Simulation summary

When a Se$_{\mathrm{O}}$ center in trigonal yttrium oxide fluoride is calculated with HSE06, the nearest-neighbour Se–Y distance, charge state 0 is 2.57 Å, the off-center distance of the Se dopant, charge state 0 is 0.45 Å, the nearest-neighbour Se–Y distance, charge state -1 is 2.58 Å, the off-center distance of the Se dopant, charge state -1 is 0.48 Å, the nearest-neighbour Se–Y distance, charge state -2 is 2.59 Å and the off-center distance of the Se dopant, charge state -2 is 0.49 Å.